First-principles data

Task: estimate the r2SCAN+rVV10 result for 4-layer MoSe2 with AbA CaC BcB CbC stacking (stacking sequence read from the bottom up, capital letters denote anions) (remark: not checked against measurements).
Answer: ΔV (electrostatic potential averaged over atomic sites, layer 2 − layer 1, counted from the bottom) 55.6 mV, transferred electron density Δn from layer 1 (lower) to layer 2 (upper) -1.56 ×10¹² cm⁻², ΔV (electrostatic potential averaged over atomic sites, layer 3 − layer 2, counted from the bottom) 48.7 mV, transferred electron density Δn from layer 2 (lower) to layer 3 (upper) -1.52 ×10¹² cm⁻², ΔV (electrostatic potential averaged over atomic sites, layer 4 − layer 3, counted from the bottom) -6.9 mV and transferred electron density Δn from layer 3 (lower) to layer 4 (upper) 0.10 ×10¹² cm⁻²

Task: estimate the DFT (LDA) result for a 4-layer MoS2 slab with stacking order AbA-BcB-AbA-BaB (stacking sequence read from the bottom up, capital letters denote anions) (remark: not checked against measurements).
Answer: ΔV (electrostatic potential averaged over atomic sites, layer 2 − layer 1, counted from the bottom) -66.1 mV, ΔV (electrostatic potential averaged over atomic sites, layer 3 − layer 2, counted from the bottom) 78.2 mV and ΔV (electrostatic potential averaged over atomic sites, layer 4 − layer 3, counted from the bottom) -13.6 mV

Q: What does optB86b-vdW give for 3-layer WS2 with AbA CaC AcA stacking (stacking sequence read from the bottom up, capital letters denote anions) (remark: not checked against measurements)?
A: The ΔV (electrostatic potential averaged over atomic sites, layer 2 − layer 1, counted from the bottom) is 63.3 mV and the ΔV (electrostatic potential averaged over atomic sites, layer 3 − layer 2, counted from the bottom) is -7.2 mV.

Task: estimate the optB86b-vdW result for a 3-layer stack of MoSi2N4 in AbBcBbA BcCaCcB CaAbAaC stacking (stacking sequence read from the bottom up, capital letters denote anions) (remark: not checked against measurements).
Answer: ΔV (electrostatic potential averaged over atomic sites, layer 2 − layer 1, counted from the bottom) 138.0 mV and ΔV (electrostatic potential averaged over atomic sites, layer 3 − layer 2, counted from the bottom) 133.4 mV

Q: What does optB86b-vdW give for a 5-layer stack of BN in Ab Ca Ac Ba Ab stacking (stacking sequence read from the bottom up, capital letters denote anions) (remark: not checked against measurements)?
A: The ΔV (electrostatic potential averaged over atomic sites, layer 2 − layer 1, counted from the bottom) is -114.6 mV, the ΔV (electrostatic potential averaged over atomic sites, layer 3 − layer 2, counted from the bottom) is -5.9 mV, the ΔV (electrostatic potential averaged over atomic sites, layer 4 − layer 3, counted from the bottom) is -141.8 mV and the ΔV (electrostatic potential averaged over atomic sites, layer 5 − layer 4, counted from the bottom) is -26.0 mV.

Task: estimate the rev-vdW-DF2 with spin-orbit coupling result for a 4-layer stack of H-MoTe2 in AbA BcB CaC AcA stacking (stacking sequence read from the bottom up, capital letters denote anions) (remark: not checked against measurements).
Answer: ΔV (electrostatic potential averaged over atomic sites, layer 2 − layer 1, counted from the bottom) -49.7 mV, ΔV (electrostatic potential averaged over atomic sites, layer 3 − layer 2, counted from the bottom) -57.4 mV and ΔV (electrostatic potential averaged over atomic sites, layer 4 − layer 3, counted from the bottom) -10.3 mV

Task: estimate the r2SCAN+rVV10 result for a 5-layer stack of WSe2 in AbA CaC AbA BcB CaC stacking (sites lettered from the bottom, anions in capitals) (remark: not checked against measurements).
Answer: ΔV (electrostatic potential averaged over atomic sites, layer 2 − layer 1, counted from the bottom) 53.9 mV, transferred electron density Δn from layer 1 (lower) to layer 2 (upper) -1.53 ×10¹² cm⁻², ΔV (electrostatic potential averaged over atomic sites, layer 3 − layer 2, counted from the bottom) -47.9 mV, transferred electron density Δn from layer 2 (lower) to layer 3 (upper) 1.47 ×10¹² cm⁻², ΔV (electrostatic potential averaged over atomic sites, layer 4 − layer 3, counted from the bottom) -49.3 mV and transferred electron density Δn from layer 3 (lower) to layer 4 (upper) 1.45 ×10¹² cm⁻²

Task: estimate the DFT (LDA) result for a nanosheet of GaS with 3 quadruple layers arranged as AbbA BccB CaaC (stacking sequence read from the bottom up, capital letters denote anions) (remark: not checked against measurements).
Answer: ΔV (electrostatic potential averaged over atomic sites, layer 2 − layer 1, counted from the bottom) -18.3 mV and ΔV (electrostatic potential averaged over atomic sites, layer 3 − layer 2, counted from the bottom) -28.7 mV

Q: What does rev-vdW-DF2 give for a 5-layer stack of GaSe in AbbA BccB AbbA BccB AbbA stacking (stacking sequence read from the bottom up, capital letters denote anions) (remark: not checked against measurements)?
A: The ΔV (electrostatic potential averaged over atomic sites, layer 2 − layer 1, counted from the bottom) is -13.2 mV, the ΔV (electrostatic potential averaged over atomic sites, layer 3 − layer 2, counted from the bottom) is 27.6 mV, the ΔV (electrostatic potential averaged over atomic sites, layer 4 − layer 3, counted from the bottom) is -27.6 mV and the ΔV (electrostatic potential averaged over atomic sites, layer 5 − layer 4, counted from the bottom) is 13.2 mV.

Task: estimate the DFT (LDA) result for a 3-layer stack of α-In2Se3 (fourfold side down) in AbBcA CbBaC AbBcA stacking (stacking sequence read from the bottom up, capital letters denote anions) (remark: not checked against measurements; rough, as the gap is nearly or fully closed).
Answer: ΔV (electrostatic potential averaged over atomic sites, layer 2 − layer 1, counted from the bottom) -703.2 mV and ΔV (electrostatic potential averaged over atomic sites, layer 3 − layer 2, counted from the bottom) -663.9 mV

Q: What does r2SCAN+rVV10 give for a stack of α-In2Se3-type Ga2Se3 (fourfold side down), α-In2Se3-type Ga2Se3 (fourfold side up) and α-In2Se3-type Ga2Se3 (fourfold side up) (bottom to top) in AbBcA BaCcB CbAaC stacking (stacking sequence read from the bottom up, capital letters denote anions) (remark: not checked against measurements)?
A: The ΔV (electrostatic potential averaged over atomic sites, layer 2 − layer 1, counted from the bottom) is 34.8 mV, the transferred electron density Δn from layer 1 (lower) to layer 2 (upper) is -0.82 ×10¹² cm⁻², the ΔV (electrostatic potential averaged over atomic sites, layer 3 − layer 2, counted from the bottom) is 1204.9 mV and the transferred electron density Δn from layer 2 (lower) to layer 3 (upper) is 2.02 ×10¹² cm⁻².

Q: What does HSE06 on r2SCAN+rVV10 geometries give for a 4-layer stack of InSe in AbbA BccB CbbC BccB stacking (stacking sequence read from the bottom up, capital letters denote anions) (remark: not checked against measurements)?
A: The ΔV (electrostatic potential averaged over atomic sites, layer 2 − layer 1, counted from the bottom) is 12.9 mV, the ΔV (electrostatic potential averaged over atomic sites, layer 3 − layer 2, counted from the bottom) is -0.5 mV and the ΔV (electrostatic potential averaged over atomic sites, layer 4 − layer 3, counted from the bottom) is -12.9 mV.

Task: estimate the optB86b-vdW result for a 4-layer stack of WSi2N4 in AbBcBbA BcCaCcB AbBcBbA BcCaCcB stacking (stacking sequence read from the bottom up, capital letters denote anions) (remark: not checked against measurements).
Answer: ΔV (electrostatic potential averaged over atomic sites, layer 2 − layer 1, counted from the bottom) 138.8 mV, ΔV (electrostatic potential averaged over atomic sites, layer 3 − layer 2, counted from the bottom) -134.5 mV and ΔV (electrostatic potential averaged over atomic sites, layer 4 − layer 3, counted from the bottom) 134.2 mV